Computed values

DFT (PBEsol) gives ordered Mg0.75Zn0.25O (Cmmm) (uniaxial [010] strain of -2.4%, laterally clamped) (remark: without LO-TO splitting) a top optical phonon of 568 cm-1.

PBE0@PBE predicts that GeSiN2O (Cc) (+1.5% biaxial strain in the (100) plane, other dimensions held) has a theoretical smallest direct gap of 5.689 eV.

DFT-LDA gives CdZnSnO4 (Imma) (uniaxial [100] strain of -4.5%, laterally clamped) an energy relative to the unstrained cell of 15.91 meV/atom and a uniaxial stress, positive in tension of -9.429 GPa.

PBE+U predicts that Na2FeGeO4 (Pmn21) has a net moment of 0.50 μB/atom.

PET-MAD-S 1.6 (machine-learned potential) predicts that KLaZr2O6 (I-42m) (-0.8% biaxial strain in the (001) plane) has an energy relative to the unstrained cell of 1.585 meV/atom and a mean in-plane stress, positive in tension of -2.317 GPa.

DFT-LDA predicts that tetragonal CsO2 (I4/mmm) (at 2 GPa) has a density of states within about 0.2 eV of the Fermi level of 1.966 states/eV per atom and a mean Fermi velocity of 1.217 10⁵ m/s.

DFT (PBEsol) predicts that ZrGeSi4N8 (R3m) (-1% biaxial strain in the (11-20) plane) has a theoretical smallest direct gap of 1.179 eV.

DFT-LDA predicts that LiPO2 (P3m1) has a volume of 11.6 Å³/atom.